GaAs, Ga-site Pt (Pt_Ga), charge 0, spin 3/2, about Td symmetry, nucleus: As with 4 Ga at 2.45 to 2.46 Å, 10.12 Å from the atom with the most spin, mean of 12 alike / PBEsol on HSE06 geometries (remark: the ground state is unsure; the isotropic part lacks core polarization; in a test radical the isotropic part was over 25% off the all-electron value) / Fermi contact hyperfine constant of ⁷⁵As 5.05 MHz / axial hyperfine interaction parameter b for ⁷⁵As (where A∥ = a + 2b) 0.88 MHz